formula & space group & method & result \\
\hline
calcium tellurite & Pnma & r²SCAN + spin-orbit coupling & energy separation of the spin-split valence bands 0.00 meV; spin-splitting parameter α of the valence band 0.00 eV Å; spin splitting of the conduction band 0.00 meV; conduction-band spin-splitting coefficient α 0.00 eV Å \\
ZnPdF₆ & R-3 & r²SCAN + spin-orbit coupling & energy separation of the spin-split valence bands 0.00 meV; spin-splitting parameter α of the valence band 0.00 eV Å; spin splitting of the conduction band 0.00 meV; conduction-band spin-splitting coefficient α 0.00 eV Å \\
gallium(III) telluride & P2₁/c & r²SCAN + spin-orbit coupling & energy separation of the spin-split valence bands 0.00 meV; spin-splitting parameter α of the valence band 0.00 eV Å; spin splitting of the conduction band 0.00 meV; conduction-band spin-splitting coefficient α 0.00 eV Å \\
K2Se3 & Cmc21 & r²SCAN + spin-orbit coupling & energy separation of the spin-split valence bands 11 meV; spin splitting of the conduction band 0.00 meV \\
RbAgSeO₄ & P6₃ & r²SCAN + spin-orbit coupling & energy separation of the spin-split valence bands 3 meV; spin splitting of the conduction band 0.00 meV \\
KGaGe₂F₈ & P-1 & r²SCAN + spin-orbit coupling & energy separation of the spin-split valence bands 0.00 meV; spin-splitting parameter α of the valence band 0.00 eV Å; spin splitting of the conduction band 0.00 meV; conduction-band spin-splitting coefficient α 0.00 eV Å \\
AgVF₆ & C2/m & r²SCAN + spin-orbit coupling & energy separation of the spin-split valence bands 0.00 meV; spin-splitting parameter α of the valence band 0.00 eV Å; spin splitting of the conduction band 0.00 meV; conduction-band spin-splitting coefficient α 0.00 eV Å \\
Sr₂SeF₂ & I4/mmm & r²SCAN + spin-orbit coupling & energy separation of the spin-split valence bands 0.00 meV; spin-splitting parameter α of the valence band 0.00 eV Å; spin splitting of the conduction band 0.00 meV; conduction-band spin-splitting coefficient α 0.00 eV Å \\
Rb₂AgBaCl₅ & Cmc2₁ & r²SCAN + spin-orbit coupling & energy separation of the spin-split valence bands 0.00 meV; spin-splitting parameter α of the valence band 0.12 eV Å; spin splitting of the conduction band 0.00 meV \\
Cs₄CaCl₆ & R-3c & r²SCAN + spin-orbit coupling & energy separation of the spin-split valence bands 0.00 meV; spin-splitting parameter α of the valence band 0.00 eV Å; spin splitting of the conduction band 0.00 meV; conduction-band spin-splitting coefficient α 0.00 eV Å \\
NbOIBr₂ & C2 & r²SCAN + spin-orbit coupling & energy separation of the spin-split valence bands 90 meV; spin-splitting parameter α of the valence band 0.38 eV Å; spin splitting of the conduction band 7 meV \\
C₆H₆N₂O₃ & P-1 & r²SCAN + spin-orbit coupling & energy separation of the spin-split valence bands 0.00 meV; spin-splitting parameter α of the valence band 0.00 eV Å; spin splitting of the conduction band 0.00 meV; conduction-band spin-splitting coefficient α 0.00 eV Å \\
Li₆VO₅Cl & F-43m & r²SCAN + spin-orbit coupling & energy separation of the spin-split valence bands 9 meV; spin splitting of the conduction band 0.00 meV \\
Na₆CdBr₂Cl₆ & Fm-3m & r²SCAN + spin-orbit coupling & energy separation of the spin-split valence bands 0.00 meV; spin-splitting parameter α of the valence band 0.00 eV Å; spin splitting of the conduction band 0.00 meV; conduction-band spin-splitting coefficient α 0.00 eV Å \\
Ca₂Ga₂GeO₇ & P2₁ & r²SCAN + spin-orbit coupling & energy separation of the spin-split valence bands 0.00 meV; spin splitting of the conduction band 0.00 meV \\
K₂Ca₃Br₈ & C2/m & r²SCAN + spin-orbit coupling & energy separation of the spin-split valence bands 0.00 meV; spin-splitting parameter α of the valence band 0.00 eV Å; spin splitting of the conduction band 0.00 meV; conduction-band spin-splitting coefficient α 0.00 eV Å \\
Nb₃SI₆Br & P3m1 & r²SCAN + spin-orbit coupling & energy separation of the spin-split valence bands 31 meV; spin-splitting parameter α of the valence band 0.21 eV Å; spin splitting of the conduction band 0.00 meV; conduction-band spin-splitting coefficient α 0.07 eV Å \\
C₈H₁₆N₂O₄ & P2₁/c & r²SCAN + spin-orbit coupling & energy separation of the spin-split valence bands 0.00 meV; spin-splitting parameter α of the valence band 0.00 eV Å; spin splitting of the conduction band 0.00 meV; conduction-band spin-splitting coefficient α 0.00 eV Å \\
KCdSbCl6 & P312 & r²SCAN + spin-orbit coupling & energy separation of the spin-split valence bands 0.00 meV; spin splitting of the conduction band 280 meV \\
BaCaGe & Pnma & r²SCAN + spin-orbit coupling & energy separation of the spin-split valence bands 0.00 meV; spin-splitting parameter α of the valence band 0.00 eV Å; spin splitting of the conduction band 0.00 meV; conduction-band spin-splitting coefficient α 0.00 eV Å \\
NaCl·H₂O & Pmma & r²SCAN + spin-orbit coupling & energy separation of the spin-split valence bands 0.00 meV; spin-splitting parameter α of the valence band 0.00 eV Å; spin splitting of the conduction band 0.00 meV; conduction-band spin-splitting coefficient α 0.00 eV Å \\
Li4Al3Ge3O12Br & P-43n & r²SCAN + spin-orbit coupling & energy separation of the spin-split valence bands 0.00 meV; spin splitting of the conduction band 0.00 meV \\
C11H14ClN3O3S & P-1 & r²SCAN + spin-orbit coupling & energy separation of the spin-split valence bands 0.00 meV; spin-splitting parameter α of the valence band 0.00 eV Å; spin splitting of the conduction band 0.00 meV; conduction-band spin-splitting coefficient α 0.00 eV Å \\
rubidium bismuth molybdate & P2₁/c & r²SCAN + spin-orbit coupling & energy separation of the spin-split valence bands 0.00 meV; spin-splitting parameter α of the valence band 0.00 eV Å; spin splitting of the conduction band 0.00 meV; conduction-band spin-splitting coefficient α 0.00 eV Å \\
LiBa₂AgP₂ & P-6m2 & r²SCAN + spin-orbit coupling & energy separation of the spin-split valence bands 0.00 meV; spin splitting of the conduction band 7 meV; conduction-band spin-splitting coefficient α 0.14 eV Å \\
Pb₂ZnO₂Br₂ & C2/m & r²SCAN + spin-orbit coupling & energy separation of the spin-split valence bands 0.00 meV; spin-splitting parameter α of the valence band 0.00 eV Å; spin splitting of the conduction band 0.00 meV; conduction-band spin-splitting coefficient α 0.00 eV Å \\
CsLuP₂Se₇ & C2 & r²SCAN + spin-orbit coupling & energy separation of the spin-split valence bands 11 meV; spin-splitting parameter α of the valence band 0.21 eV Å; spin splitting of the conduction band 15 meV; conduction-band spin-splitting coefficient α 0.34 eV Å \\
FrH₂Cl₃ & C2/c & r²SCAN + spin-orbit coupling & energy separation of the spin-split valence bands 0.00 meV; spin-splitting parameter α of the valence band 0.00 eV Å; spin splitting of the conduction band 0.00 meV; conduction-band spin-splitting coefficient α 0.00 eV Å \\
Au₂Ga₂Se₃S & C2 & r²SCAN + spin-orbit coupling & energy separation of the spin-split valence bands 170 meV; spin splitting of the conduction band 17 meV; conduction-band spin-splitting coefficient α 0.33 eV Å \\
CsNa₂LiCl₄ & Cmcm & r²SCAN + spin-orbit coupling & energy separation of the spin-split valence bands 0.00 meV; spin-splitting parameter α of the valence band 0.00 eV Å; spin splitting of the conduction band 0.00 meV; conduction-band spin-splitting coefficient α 0.00 eV Å \\
Ra₂LaNbO₆ & C2/m & r²SCAN + spin-orbit coupling & energy separation of the spin-split valence bands 0.00 meV; spin-splitting parameter α of the valence band 0.00 eV Å; spin splitting of the conduction band 0.00 meV; conduction-band spin-splitting coefficient α 0.00 eV Å \\
LiMgGaF₆ & P4₂nm & r²SCAN + spin-orbit coupling & energy separation of the spin-split valence bands 0.00 meV; spin splitting of the conduction band 0.00 meV \\